DFT results

[DFT-LDA] ZrTa2HfSi4 (space group Pmm2), neutral Hf-site vacancy, 32-atom simulation cell: density of states within about 0.4 eV of the Fermi level = 0.561 states/eV per atom
[DFT (PBEsol)] W3CrTa4N8 (space group P3m1): volume = 10 Å³/atom
[MACE-MPA-0 (machine-learned potential)] Nb3Ti2HfC6 (space group C2/m): volume = 11 Å³/atom
[rev-vdW-DF2] PtSiCSn (space group R3m): lattice constant a = 3.296 Å, lattice constant c = 41.83 Å
[DFT (PBE)] O3-CoNaO2 (11-20), film 8.7 angstroms in thickness: work function = 3.4 eV
[r2SCAN meta-GGA] WHfN2 (11-20) (space group P-6m2), film 8.8 angstroms in thickness: density of states within about 0.2 eV of the Fermi level = 0.461 states/eV per atom
[PBE0@PBE] Tl3Cl2I (11-20) (space group P-6m2), film 9.2 angstroms in thickness: ionization energy = 6.2 eV
[DFT (PBEsol)] Nb3MoCo2 (space group Fmm2), (110) surface, 8.5 Å film: surface energy = 3.0 J/m2
[HSE06 hybrid DFT] BiSbTe3 (space group C2/m), isolated sheet, 2-layer-thick film: theoretical smallest direct gap = 0.768 eV
[HSE06@PBE] HgTe, (110) slab, slab thickness of about 12 Å: theoretical band gap = 1.0 eV
[PET-OMAD-S (machine-learned potential)] rucklidgeite (Bi2PbTe4), neutral Cu interstitial defect, 28-atom host supercell, chemical potentials taken from the elemental phases (remark: doubtful: it includes the strain energy of another functional's geometry): defect formation energy = 0.6 eV
[SevenNet-l3i5 (machine-learned potential)] Pb4SSeTe2 (space group R3m): energy of formation = -0.5 eV/atom